First-principles data

Calculations on a 2D sheet of AlB$_2$N$_3$ (#193) (1 ML) with DFT-HSE06 yield a computed band gap of 4.89 eV.
With DFT-HSE06, we obtain for V$_4$Mo$_3$ (#166) a density of states within about 0.4 eV of the Fermi energy of 0.682 states/eV per atom.
With DFT-r2SCAN, we obtain for CoAgAl$_2$(100) (#119) (5.5 Å thick film) a density of states within about 0.2 eV of the Fermi energy of 0.652 states/eV per atom.
With OFR2, we obtain for La$_2$Ru$_4$Al$_3$InB$_2$ (#107) a computed band gap of 0.00 eV.
Calculations on a manganese substitutional on iridium (MnIr) in ZrIrCoZn (#216) (sublattice concentration 1/8) with r2SCAN+rVV10 yield a spin polarization ratio near the Fermi energy of -7.24 % and a highest spin moment of any atom of 3.487 Bohr magnetons.
With SOGGA, we obtain for Ag$_4$Cu (#123) a density of states within about 0.2 eV of the Fermi energy of 0.286 states/eV per atom.
Calculations on Sr2IrPdO6 (P-1) with HISS yield a highest spin moment of any atom of 1.463 Bohr magnetons.
Calculations on a calcium substitutional on strontium (CaSr) in SrPtPd$_2$As (#12) (sublattice concentration 1/6) with DFT-r2SCAN yield a density of states within about 0.4 eV of the Fermi energy of 0.435 states/eV per atom.
Calculations on Pt substituting for Mg (site 1 of 2) in Mg3V2O8 (Cmce) (1 in 6) with DFT-r2SCAN yield a computed largest energy gap near the Fermi level of 1.556 eV and a computed electronic gap between occupied and empty levels of 0.145 eV. Experimentally, undoped Mg3V2O8 (Cmce) has an optical gap of 3.85 eV (fundamental absorption boundary, optical absorption).
Calculations on ordered Mg$_{0.5}$Zn$_{0.5}$Sc(110) (#99) (8.9 Å thick film) with DFT-r2SCAN yield a work function Φ of 3.29 eV.
Calculations on LaUW2B8 (Amm2) with DFT-PBEsol yield a net magnetization of 0.04 μ_B/atom.
With PBEsol+D3, we obtain for a neutral aluminum antisite on the antimony site (AlSb) (site 3 of 4) in In$_2$AlAsSb$_2$ (#156) (vs. pure elements, 36 atoms/cell) (remark: doubtful: it includes the strain energy of another functional's geometry) a ΔE$_f$ of 2.22 eV.
With DFT-HSE06, we obtain for Na$_2$TiO$_3$(001) (#15) (10.0 Å thick film) a computed band gap of 4.76 eV.
With DFT-HSE06, we obtain for Sr$_3$ZnIn(001) (#63) (11.3 Å thick film) a density of states within about 0.2 eV of the Fermi energy of 0.475 states/eV per atom.
With r2SCAN+rVV10, we obtain for Fe$_6$Ga$_2$Al(100) (#12) (3.9 Å thick film) (remark: doubtful: the cells may differ in a second way, such as a distortion that only some of them made, so their differences needn't come from the stated change) a density of states within about 0.2 eV of the Fermi energy of 0.554 states/eV per atom and a spin polarization ratio near the Fermi energy of -10.15 %.
With DFT-PBEsol, we obtain for a 2D sheet of ordered Sb$_2$Se$_{1.5}$Te$_{1.5}$ (remark: doubtful) an E$_{vac}$ − E$_{CBM}$ of 4.59 eV.
Calculations on a hafnium substitutional on scandium (HfSc) in Y$_4$ScAs$_5$ (#87) (sublattice concentration 1/4) with optB86b-vdW (remark: doubtful: it includes the strain energy of another functional's geometry) yield a substitutional energy of 0.58 eV.
Calculations on a neutral Ta vacancy (next to 14 Ta) in Ta7Mo (R-3m) (32-atom cell, Mo-rich) with PET-MAD-S 1.6 (machine-learned potential) yield a ΔE$_f$ of 3.38 eV.
With DFT-PBEsol, we obtain for CaPd$_4$In$_2$ (#140) a ΔH$_f$ of -0.60 eV atom⁻¹.
Calculations on Ba substituting for Rb in CsRbAuCl (R3m) (1 in 7) with DFT-HSE06 yield a computed largest energy gap near the Fermi level of 3.212 eV and a computed electronic gap between occupied and empty levels of 0.000 eV.
Calculations on a neutral rhodium interstitial (Rh$_{\mathrm{i}}$) in Sr$_2$RhPt$_3$Si$_4$ (#115) (vs. pure elements, 30 atoms/cell) with PET-OMat-S (machine-learned potential) yield a ΔE$_f$ of 1.78 eV.
Calculations on Nb2WSiGe5 (C2) with AM05 (remark: doubtful: it includes the strain energy of another functional's geometry) yield an energy of mixing ΔE$_{mix}$ (reference states: Nb$_2$WSi$_6$ and Nb$_2$WGe$_6$, both in space group C222) of 10.39 meV/atom.
With r2SCAN+SOC, we obtain for Ba$_2$InPbP(010) (#11) (9.5 Å thick film) (remark: doubtful: it includes the strain energy of another functional's geometry) a surface formation energy of 0.63 J m⁻².
Calculations on Al1 Ir1 Ni1 Y2 (No. 44) with DFT-HSE06 yield a computed band gap of 0.00 eV.
Calculations on a tin substitutional on titanium (SnTi) in MgScTiS$_4$ (#74) (sublattice concentration 1/4) with DFT-PBEsol yield a substitutional energy of 2.30 eV.
Calculations on a 2D sheet of InSbTe$_3$ (#62) (1 ML) with HISS yield an E$_{vac}$ − E$_{CBM}$ of 4.04 eV.
With BEEF-vdW, we obtain for the (101) surface of ZrPd2Zn2 (P4/mbm) (10.6 Å film) (remark: doubtful: it includes the strain energy of another functional's geometry) a surface formation energy of 1.39 J m⁻².
Calculations on CaPtSiGe$_2$(100) (#107) (13.1 Å thick film) with PET-MAD-S 1.6 (machine-learned potential) yield a surface formation energy of 0.87 J m⁻².
Calculations on a phosphorus substitutional on nitrogen (PN) (site 1 of 2) in Sc$_2$Hf$_3$NbN$_6$ (#12) (sublattice concentration 1/18) with MACE-MPA-0 (machine-learned potential) yield a substitutional energy of 2.62 eV.
With DFT-r2SCAN, we obtain for a neutral molybdenum antisite on the aluminum site (MoAl) (next to 4 Al, 2 Mo, 2 Nb and 4 Ni) in NbMoNi$_2$Al$_4$ (#115) (vs. pure elements, 32 atoms/cell) a ΔE$_f$ of 0.82 eV.
Calculations on Mg$_3$CdZn$_2$S$_6$ (#8) with DFT-PBEsol yield an atomic volume of 21.8 Å^3/atom.
With TM, we obtain for a (100) surface slab of Ti$_2$ZnAl$_3$ (slab thickness of about 8 Å, indexed in the ordered cell, Al atoms nearest the surface replaced with In) a density of states within about 0.2 eV of the Fermi energy of 0.646 states/eV per atom.